Computed values

Within DFT (r2SCAN), Zr at the Σ27 (115) symmetric tilt grain boundary (tilt axis [1-10]) in fcc Cu (substituting on the most compressed Cu site, one solute atom per 1.00 nm²) (remark: this method missed its lab check) is found to have a solute segregation energy, referenced to a substitutional site in bulk Cu (negative values favour segregation) of 0.46 eV.